Calculated properties

Task: estimate the HSE06 result for YAlB₂O₆ (space group R-3).
Answer: volume 10 Å³/atom

Q: What does band alignment (HSE06, as a correction to r2SCAN) give for the (201) face of TaHfYO₆ (space group P2₁2₁2₁) (against: GaAs) (remark: about 0.8 eV less on a face of like energy)?
A: The barrier for electrons from GaAs by HSE06 is 2.36 eV.

Task: estimate the r²SCAN result for LiSbTeO₆ (space group P-31c).
Answer: bulk modulus 73 GPa

Experiment gives Mg2GeO4 (olivine, Pnma) a density of 4.029 g/cm³ (single crystal, 298 K). Experiment gives Mg2GeO4 (spinel, Fd-3m) an optical gap of 5.1 eV (film, spectroscopic ellipsometry).
Task: estimate the r2SCANh result for Mg2GeO4 (space group P4122).
Answer: calculated least direct gap 5.61 eV, calculated band gap with spin-orbit coupling 5.60 eV, density 4.31 g/cm³ and energy above competing phases 30 meV/atom

Q: What does r²SCAN give for Pt3AuHgIn (space group C2/m)?
A: The formation energy is -0.2 eV/atom.

Task: estimate the r²SCAN result for the (10-12) surface of In2BP3O12 (space group P63/m).
Answer: surface energy 0.9 J/m2

Task: estimate the r2SCAN+rVV10 result for SnSe₂ (space group Fd-3m).
Answer: bulk modulus 40 GPa

Q: What does DD-RSH-CAM with spin-orbit coupling give for GeSeS (space group P21/c)?
A: The calculated excess of the least direct gap over the band gap by DD-RSH-CAM is 0.31 eV.

Task: estimate the the Wannier-Mott model (on r2SCAN's masses and permittivity) result for NdLi₃As₂ (space group P-3m1) (remark: by the Wannier-Mott model; 4f levels left out).
Answer: calculated binding energy of the exciton that the optical gap counts 0.01 eV

Task: estimate the r2SCAN+rVV10 result for KTl3In4Te8 (space group P422).
Answer: formation energy -0.6 eV/atom

Task: estimate the r2SCAN+rVV10 result for Al₃SbTe₆ (space group P-31c).
Answer: density 3.83 g/cm³ and cohesive energy 3.29 eV/atom

Q: What does r²SCAN give for the (001) surface of GaZr2SiTe2 (space group P-4m2)?
A: The work function is 4.9 eV.

Q: What does r²SCAN give for AlCoLa (space group P4/nmm)?
A: The formation energy is -0.3 eV/atom.

Task: estimate the r²SCAN result for the (210) face of ThAlF₇ (space group P2₁2₁2₁).
Answer: surface energy 0.6 J/m2

Task: estimate the r2SCAN+rVV10 result for the (01-13) face of In₂AuKS₄ (space group P-3m1).
Answer: surface energy 0.5 J/m2

Q: What does r²SCAN give for Al₂MgSi₁₀O₂₄ (space group P1)?
A: The volume is 18 Å³/atom.